Q: What does r2SCAN+rVV10 give for KLi2AgP2O7 [P21]?
A: The total magnetic moment per atom is 0.00 Bohr magnetons per atom.

Task: estimate the r2SCAN+U result for Sr18Co12O35 [#1] (remark: the magnetic order is undecided).
Answer: total magnetic moment per atom 0.00 Bohr magnetons per atom

Task: estimate the r2SCAN meta-GGA result for Co2BeAl [#225].
Answer: total magnetic moment per atom 0.00 Bohr magnetons per atom

Task: estimate the r2SCAN meta-GGA result for AlZr6N4 [Cmcm].
Answer: total magnetic moment per atom 0.00 Bohr magnetons per atom